Calculated properties

At the HSE06 ΔSCF level, a Hf atom (bonded to 5 O at 1.91 to 2.17 Å; 2.5 Å from the defect's centre; at the SiO2/HfO2 interface nearest the channel's upper face) at an O vacancy (charge 0; 0.9 Å into the amorphous SiO2 from the SiO2/HfO2 interface nearest the channel's upper face) in a stack of HfO2/SiO2 on Si(001) (remark: atoms' shifts narrowly missed their lab check; one small model of the interface; includes a wider rearrangement of the stack; its carriers may lie in a trap of the stack's own; atoms move off their sites; a lower structure may be missing; a final state kept from drawing electrons into an empty level; the frozen core made Hf's shifts 21% too large in test molecules) shows a ΔBE(Hf 4f) vs. the interior mean of defect-free amorphous HfO₂ of 0.25 eV. At the HSE06 ΔSCF on r2SCAN geometries level, Hf on La's site next to Zr on La's site in hexagonal La2O3 (P-3m1) (charge 0, on the O site with 4 La at 2.37 to 2.45 Å, atom: Hf with 6 O at 2.08 to 2.17 Å, part of the defect) (remark: such values missed their lab check, which had only other elements; the frozen core may make Hf's shifts 10 to 20% too large) shows a Hf 4f core-level shift with respect to Hf_La in the +1 charge state of -0.45 eV. At the LAK ΔSCF on r2SCAN geometries level, a Hf atom (bonded to 5 O at 2.04 to 2.14 Å and 1 F at 2.28 Å; bonded to the added F; 2.9 Å into the amorphous HfO2 from the electrode's outer plane) at F on O's site (1.8 Å into the amorphous HfO2 from the electrode's outer plane) in a stack of Ti₃AlC(001)/a-HfO₂/Ti₃AlC(001) MIM structure (remark: atoms' shifts narrowly missed their lab check; one small model of the interface; the stack's own moments are left out; without the defect, a final state screened by an electron from the metal, up to 1 eV under the poorly screened one; a final state screened by an electron from the metal, up to 1 eV under the poorly screened one; the frozen core made Hf's shifts 21% too large in test molecules) shows a ΔE_B(Hf 4f) relative to the same atom in the defect-free system of 0.11 eV. According to r2SCAN ΔSCF, a pair made of tantalum replacing hafnium and a hydrogen interstitial defect in hafnium zirconate (Pc, No. 7) (polar orthorhombic phase, Hf and Zr in alternate (001) planes, charge -2, atom: Hf with 7 O at 2.07 to 2.33 Å and 1 H at 2.11 Å, 2.1 Å from the defect) (remark: such values missed their lab check, which had only other elements; the frozen core may make Hf's shifts 10 to 20% too large) has a Hf 4f core-level binding energy shift from the defect-free crystal of -0.69 eV, a Hf 4f BE shift due to initial-state effects, relative to the perfect lattice of -0.29 eV and a screening contribution to the Hf 4f binding-energy shift with respect to the pristine crystal of -0.40 eV. At the PBEsol ΔSCF on r2SCAN geometries level, a pair made of hafnium replacing aluminum and an oxygen self-interstitial in sapphire (aluminium oxide) (charge -1, atom: Hf with 7 O at 1.98 to 2.23 Å, part of the defect) (remark: such values missed their lab check, which had only other elements; the frozen core may make Hf's shifts 10 to 20% too large) shows a Hf 4f core-level shift with respect to Hf_Al in the +1 charge state of -1.66 eV. At the PBEsol ΔSCF on HSE06 geometries level, a Hf atom (bonded to 5 O at 1.92 to 2.18 Å; 2.2 Å from the defect's centre; 1.2 Å into the monoclinic HfO2 from the interface) at an O vacancy (charge +2; 0.7 Å into the monoclinic HfO2 from the interface) in a stack of m-HfO₂(001) on a-SiO₂ (remark: atoms' shifts narrowly missed their lab check; one small model of the interface; the frozen core made Hf's shifts 21% too large in test molecules) shows a ΔE_B(Hf 4f) relative to the same atom in the defect-free system of 1.21 eV, an initial-state component of the Hf 4f CLS vs. the same atom in the defect-free cell of 1.21 eV and a final-state term of ΔE_B(Hf 4f) relative to the same atom in the defect-free model of 0.00 eV. At the r2SCAN ΔSCF on HSE06+D3(BJ) geometries level, a Hf atom (bonded to 5 O at 1.92 to 2.19 Å; 2.5 Å from the defect's centre; 6.7 Å into the amorphous HfO2 from the interface) at an O vacancy (charge +2; 5.2 Å into the amorphous HfO2 from the interface) in a stack of monolayer WS₂ capped with amorphous HfO₂ (remark: atoms' shifts narrowly missed their lab check; one small model of the interface; includes a wider rearrangement of the stack; the frozen core made Hf's shifts 21% too large in test molecules) shows a ΔBE(Hf 4f) vs. the interior mean of defect-free amorphous HfO₂ of 0.74 eV. According to LAK ΔSCF on r2SCAN geometries, a Hf atom (bonded to 6 O at 2.00 to 2.36 Å and 1 N at 2.64 Å; 2.5 Å from the defect's centre; 2.8 Å into the monoclinic HfO2(010) from the electrode's outer plane) at an O vacancy (4.4 Å into the monoclinic HfO2(010) from the electrode's outer plane) in a stack of monoclinic HfO2(010) between TiN(001) electrodes (remark: atoms' shifts narrowly missed their lab check; one small model of the interface; the stack has a lower, rebuilt form; without the defect, a final state screened by an electron from the metal, up to 1 eV under the poorly screened one; a final state screened by an electron from the metal, up to 1 eV under the poorly screened one; the frozen core made Hf's shifts 21% too large in test molecules) has a ΔE_B(Hf 4f) relative to the same atom in the defect-free system of -0.40 eV. At the r2SCAN ΔSCF on HSE06 geometries level, a Hf atom (bonded to 6 O at 2.06 to 2.30 Å; 2.1 Å from the defect's centre; 4.0 Å into the orthorhombic Hf0.5Zr0.5O2 from the interface) at an O vacancy (charge -2; 4.5 Å into the orthorhombic Hf0.5Zr0.5O2 from the interface) in a stack of o-phase Hf₀.₅Zr₀.₅O₂(100) on an amorphous SiO₂ layer (remark: atoms' shifts narrowly missed their lab check; one small model of the interface; the alloy is an ordered stand-in; the frozen core made Hf's shifts 21% too large in test molecules) shows a ΔE_B(Hf 4f) relative to the same atom in the defect-free system of -1.02 eV. At the r2SCAN ΔSCF on HSE06 geometries level, a Hf atom (bonded to 6 O at 2.00 to 2.23 Å; 2.7 Å from the defect's centre; 3.3 Å into the amorphous HfO2 from the interface) at an O vacancy (charge +2; 5.1 Å into the amorphous HfO2 from the interface) in a stack of amorphous Al₂O₃ with an amorphous HfO₂ overlayer (remark: atoms' shifts narrowly missed their lab check; one small model of the interface; includes a wider rearrangement of the stack; the frozen core made Hf's shifts 21% too large in test molecules) shows a ΔE_B(Hf 4f) relative to the same atom in the defect-free system of 0.28 eV. According to PBEsol ΔSCF on HSE06+D3(BJ) geometries, a Hf atom (bonded to 5 O at 2.00 to 2.11 Å; 2.0 Å from the defect's centre; 6.2 Å into the amorphous HfO2 from the interface) at an O vacancy (charge 0; 6.4 Å into the amorphous HfO2 from the interface) in a stack of monolayer WSe₂ capped with amorphous HfO₂ (remark: atoms' shifts narrowly missed their lab check; one small model of the interface; the frozen core made Hf's shifts 21% too large in test molecules) has a ΔBE(Hf 4f) vs. the interior mean of defect-free amorphous HfO₂ of -0.58 eV, a ΔE_init(Hf 4f) relative to the mean binding energy inside defect-free a-HfO₂ of -0.27 eV and a core-hole relaxation contribution to the Hf 4f chemical shift vs. the defect-free a-HfO₂ interior average of -0.31 eV. According to PBEsol ΔSCF on r2SCAN geometries, Hf on Si's site next to Hf on Si's site in β-Si3N4 (P63/m) (charge -2, atom: Hf with 5 N at 1.99 to 2.75 Å, part of the defect) (remark: such values missed their lab check, which had only other elements; the frozen core may make Hf's shifts 10 to 20% too large) has a Hf 4f core-level shift with respect to Hf_Si in the 0 charge state of -1.78 eV. At the r2SCAN ΔSCF on HSE06 geometries level, a Hf atom (bonded to 6 O at 2.03 to 2.19 Å; 3.4 Å from the defect's centre; 0.1 Å into the amorphous InGaZnO4 from the interface) at an O vacancy with added H (charge +3; 2.7 Å into the amorphous HfO2 from the interface) in a stack of amorphous InGaZnO₄ with an amorphous HfO₂ overlayer (remark: atoms' shifts narrowly missed their lab check; one small model of the interface; includes a wider rearrangement of the stack; atoms move off their sites; the passivant doesn't stay bonded at the defect; the frozen core made Hf's shifts 21% too large in test molecules) shows a ΔE_B(Hf 4f) relative to the same atom in the defect-free system of 0.38 eV. At the r2SCAN ΔSCF level, Hf on Ga's site next to interstitial O in β-Ga2O3 (C2/m) (charge -1, on the Ga site with 6 O at 1.94 to 2.07 Å, atom: Hf with 7 O at 2.04 to 2.31 Å, part of the defect) (remark: such values missed their lab check, which had only other elements; the frozen core may make Hf's shifts 10 to 20% too large) shows a Hf 4f core-level shift with respect to Hf_Ga in the +1 charge state of -1.55 eV, an initial-state Hf 4f binding-energy shift with respect to the Hf_Ga defect with charge +1 of -1.47 eV and a final-state contribution to the Hf 4f core-level shift relative to Hf on the Ga site in charge state +1 of -0.08 eV. At the LAK ΔSCF on r2SCAN geometries level, a Hf atom (bonded to 1 H at 1.98 Å and 6 O at 2.06 to 2.29 Å; bonded to the added H; 2.7 Å into the monoclinic HfO2(010) from the electrode's outer plane) at interstitial H (1.6 Å into the monoclinic HfO2(010) from the electrode's outer plane) in a stack of (010)-oriented monoclinic HfO₂ between (110)-oriented molybdenum electrodes with an additional 5.6 oxygen atoms per square nanometre (remark: atoms' shifts narrowly missed their lab check; one small model of the interface; without the defect, a final state screened by an electron from the metal, up to 1 eV under the poorly screened one; the frozen core made Hf's shifts 21% too large in test molecules) shows a ΔE_B(Hf 4f) relative to the same atom in the defect-free system of -0.23 eV. At the HSE06 ΔSCF on r2SCAN geometries level, F on O's site next to In on Hf's site in monoclinic HfO2 (P21/c) (charge -2, on the O site with 3 Hf at 2.04 to 2.14 Å, atom: Hf with 6 O at 2.00 to 2.33 Å and 1 F at 2.33 Å, 2.2 Å from the defect) (remark: such values missed their lab check, which had only other elements; the frozen core may make Hf's shifts 10 to 20% too large) shows a Hf 4f core-level binding energy shift from the defect-free crystal of -0.53 eV. At the r2SCAN ΔSCF on HSE06 geometries level, a Hf atom (bonded to 6 O at 1.94 to 2.45 Å and 1 S at 2.74 Å; bonded to the added S; 3.4 Å into the amorphous HfO2 from the interface) at an O vacancy with added S (charge +2; 2.6 Å into the amorphous HfO2 from the interface) in a stack of amorphous In₂O₃ with an amorphous HfO₂ overlayer (remark: atoms' shifts narrowly missed their lab check; one small model of the interface; includes a wider rearrangement of the stack; the frozen core made Hf's shifts 21% too large in test molecules) shows a ΔBE(Hf 4f) vs. the interior mean of defect-free amorphous HfO₂ of -0.33 eV.